DFT results

Task: estimate the PBE0-D3(BJ) result for gaseous BBr3(NH2Me).
Answer: closest B-Br separation between the central atom and its ligands 1.991 Å, largest B-Br separation between central B and a ligand Br 2.002 Å, B-N internuclear separation (center-ligand) 1.602 Å, intrinsic atomic orbital (IAO) charge of the central B atom 0.00 e and Bader charge of the central B atom 1.67 e

Q: What does ωB97X-D3(BJ) give for gaseous BBr3(CO)⁻ (doublet, anion of: tribromo(carbonyl)boron)?
A: The smallest boron–bromine internuclear separation (central atom to ligand) is 2.018 Å, the center-to-ligand d_max(B–Br) is 2.026 Å, the B–C separation is 1.622 Å, the Br-B-Br bond angle (min.) is 110 deg, the maximum Br-B-Br angle is 111 deg and the min ∠Br-B-C is 107 deg.

Q: What does ωB97X-D3(BJ) give for gaseous BBr2(SH)⁺ (doublet, cation of: dibromo(sulfanyl)borane)?
A: The smallest boron–bromine internuclear separation (central atom to ligand) is 1.826 Å, the center-to-ligand d_max(B–Br) is 1.882 Å, the B–S separation is 1.876 Å, the angle between two B–Br bonds is 132 deg, the min ∠Br-B-S is 100 deg and the maximum bond angle θ(Br-B-S) is 128 deg.

Task: estimate the PBE0-D3(BJ) result for gaseous BBr3(OH2).
Answer: closest B-Br separation between the central atom and its ligands 1.954 Å, largest B-Br separation between central B and a ligand Br 1.989 Å, B-O internuclear separation (center-ligand) 1.629 Å, intrinsic atomic orbital (IAO) charge of the central B atom 0.04 e and Bader charge of the central B atom 1.67 e